Simulation summary

HSE06 predicts that Ag3In [I4/mmm] (remark: doubtful: it includes the strain energy of another functional's geometry) has an enthalpy of formation of -0.06 eV per atom. PET-OMAD-S (machine-learned potential) gives SrBi2S6 [P-31m] an enthalpy of formation of -0.32 eV per atom. WC predicts that BeCd3S4 [I-42m] (remark: doubtful: it includes the strain energy of another functional's geometry) has an enthalpy of formation of -0.73 eV per atom. r²SCAN gives SrMg2PtIn [I4mm] an enthalpy of formation of -0.59 eV per atom. LDA predicts that TaO2 [I4_1/a] (remark: doubtful: it includes the strain energy of another functional's geometry) has an enthalpy of formation of -3.01 eV per atom. PBEsol gives DyCd [Pm-3m] an enthalpy of formation of -0.33 eV per atom. r²SCAN predicts that KTiS2 [R3m] has an enthalpy of formation of -1.58 eV per atom. HSE06 gives Hf2WTiTe8 [C2/m] (remark: doubtful: it includes the strain energy of another functional's geometry) an enthalpy of formation of -0.62 eV per atom. PBEsol predicts that Co2Cu2Ag3Al [P4mm] has an enthalpy of formation of 0.11 eV per atom. PBEsol predicts that HfTa2Si2 [P4/mbm] has an enthalpy of formation of -0.71 eV per atom. PBEsol+D3(BJ) gives NaLiCaMgBr6 [R3] (remark: doubtful: it includes the strain energy of another functional's geometry) an enthalpy of formation of -1.92 eV per atom. r²SCAN+SOC predicts that ordered Cs0.5K0.5CdSb [P-3m1] has an enthalpy of formation of -0.52 eV per atom. SG4 gives Cu4Hg2Ge2Te7S [P1] (remark: doubtful: it includes the strain energy of another functional's geometry) an enthalpy of formation of -0.07 eV per atom. PBEsol gives GdPtSi [I4_1md] an enthalpy of formation of -1.18 eV per atom. r²SCAN predicts that TaRh3 [P6_3/mmc] has an enthalpy of formation of -0.62 eV per atom. PET-OMAD-S (machine-learned potential) predicts that TiCu2Al [P6_3/mmc] has an enthalpy of formation of -0.28 eV per atom. SCAN+rVV10 gives Po6Bi5AsSe3 [Cm] (remark: doubtful: it includes the strain energy of another functional's geometry) an enthalpy of formation of -0.10 eV per atom. r²SCAN+SOC predicts that La2GaTe [Cmcm] (remark: doubtful: it includes the strain energy of another functional's geometry) has an enthalpy of formation of -1.25 eV per atom. r²SCAN gives Mo2VSnS8 [Imm2] (remark: doubtful: it includes the strain energy of another functional's geometry) an enthalpy of formation of -0.71 eV per atom. r²SCAN predicts that La2CuZnSi2 [P-6m2] has an enthalpy of formation of -0.69 eV per atom. r²SCAN+SOC predicts that Nb4WSi3 [I4/mcm] (remark: doubtful: it includes the strain energy of another functional's geometry) has an enthalpy of formation of -0.63 eV per atom. PBEsol predicts that Zr4CoPd [P4/mcc] has an enthalpy of formation of -0.40 eV per atom. r²SCAN+rVV10+SOC predicts that Hf2RuRh [Fm-3m] has an enthalpy of formation of -0.86 eV per atom. r²SCAN predicts that ordered Cd0.6Mg0.4S0.8Se0.2 [Imm2] has an enthalpy of formation of -1.05 eV per atom. WC gives La6AgAuO12 [C2/m] (remark: doubtful: it includes the strain energy of another functional's geometry) an enthalpy of formation of -2.87 eV per atom. SCAN+rVV10 gives AgBr3 [R-3m] (remark: doubtful: it includes the strain energy of another functional's geometry) an enthalpy of formation of -0.40 eV per atom. r²SCAN+SOC gives YPt2Pd3 [R-3m] (remark: doubtful: it includes the strain energy of another functional's geometry) an enthalpy of formation of -0.61 eV per atom. WC predicts that Sr2Cu3Ga4Ge [P-4m2] has an enthalpy of formation of -0.35 eV per atom. vdW-DF2 predicts that Ti3Ru2 [P4/mmm] (remark: doubtful: it includes the strain energy of another functional's geometry) has an enthalpy of formation of -0.57 eV per atom. HSE06 gives Sc2Ti2Sn2O [I4/mmm] (remark: doubtful: it includes the strain energy of another functional's geometry) an enthalpy of formation of -1.19 eV per atom. r²SCAN predicts that La6RuTe5 [C2/m] has an enthalpy of formation of -1.60 eV per atom. PBEsol predicts that La3NOS2 [C2/m] has an enthalpy of formation of -2.41 eV per atom.